Q: What does r²SCAN+rVV10 give for Fm-3m NiSi2(110) on F-43m ZnS(110) (remark: this method failed a lab check: work of separation)?
A: The work of separation is 0.838 J/m².

Q: What does r²SCAN+rVV10 give for WC(10-10) [P-6m2] covered by Cu<sub>6</sub>Sn<sub>5</sub>(110) [C2/c]?
A: The work of separation is 2.49 J/m², the shortest distance across is 2.05 Å and the contact potential is -1.05 eV.

Task: estimate the r²SCAN+rVV10 result for Al<sub>2</sub>O<sub>3</sub>(01-12) [R-3c] covered by TaN(11-20) [P-6m2] (remark: this method failed a lab check: work of separation).
Answer: work of separation 1.85 J/m²

Q: What does r²SCAN+rVV10 give for P4/mmm BaNb4O6(001) on Pm-3m AuZn(100)?
A: The work of separation is 1.21 J/m², the shortest distance across is 2.12 Å and the contact potential is -1.17 eV.

Q: What does r²SCAN+rVV10 give for Ba<sub>3</sub>Nb<sub>2</sub>O<sub>8</sub>(0001) [R-3m] covered by NiCl<sub>2</sub>(0001) [R-3m]?
A: The work of separation is 0.265 J/m², the shortest distance across is 3.53 Å and the interface dipole is 0.587 eV.

Q: What does r²SCAN+rVV10 give for R-3 MnTiO3(01-12) on F-43m AlP(110)?
A: The work of separation is 1.21 J/m², the shortest distance across is 1.75 Å and the interface dipole is -1.37 eV.

Task: estimate the r²SCAN+rVV10 result for Ca<sub>2</sub>Si(100) [Pnma] covered by LiNbO<sub>2</sub>(0001) [P6<sub>3</sub>/mmc].
Answer: work of separation 1.50 J/m², shortest distance across 2.39 Å and interface dipole -2.17 eV

Q: What does r²SCAN+rVV10 give for Rb<sub>2</sub>S<sub>3</sub>(110) [Cmc2<sub>1</sub>] covered by MgGeO<sub>3</sub>(11-1) [C2/c]?
A: The work of separation is 0.852 J/m², the shortest distance across is 2.25 Å and the interface dipole is 2.68 eV.

Task: estimate the r²SCAN+rVV10 result for AgSbF<sub>6</sub>(100) [Ia-3] covered by PbS(100) [Fm-3m].
Answer: work of separation 0.700 J/m², shortest distance across 2.36 Å and interface dipole -0.997 eV

Q: What does r²SCAN+rVV10 give for Ba(110) on top of CaO(110) (remark: this method failed a lab check: a work of adhesion's change between two substrates)?
A: The work of separation is 1.23 J/m², the work of adhesion (at most twice the metal's surface energy) is 0.798 J/m² and the contact angle is 0 degrees.

Q: What does r²SCAN+rVV10 give for P63mc CdS(10-10) on I4/mmm La2O2Te(101), fit 2?
A: The work of separation is 0.693 J/m², the shortest distance across is 2.31 Å and the interface dipole is 2.36 eV.

Task: estimate the r²SCAN+rVV10 result for LaYO<sub>3</sub>(001) [Pnma] covered by AgInSe<sub>2</sub>(110) [I-42d], fit 2.
Answer: work of separation 1.08 J/m², shortest distance across 2.09 Å and interface dipole 0.949 eV

Task: estimate the r²SCAN+rVV10 result for Ama2 Sr2GeSe4(010) on I4/mmm Ba2ZrS4(001).
Answer: work of separation 0.450 J/m², shortest distance across 2.75 Å and interface dipole -0.192 eV

Task: estimate the r²SCAN+rVV10 result for Pm-3m YB6(110) on Pnma GdAlO3(100) (remark: this method failed a lab check: work of separation).
Answer: work of separation 1.65 J/m²

Q: What does r²SCAN+rVV10 give for Ge(100) [Fd-3m] covered by YN(100) [Fm-3m]?
A: The work of separation is 1.08 J/m², the shortest distance across is 1.97 Å and the interface dipole is -1.60 eV.

Task: estimate the r²SCAN+rVV10 result for CdS(10-10) [P6<sub>3</sub>mc] covered by Sr<sub>3</sub>SiO<sub>5</sub>(101) [P4/ncc].
Answer: work of separation 0.991 J/m², shortest distance across 2.10 Å and interface dipole -1.38 eV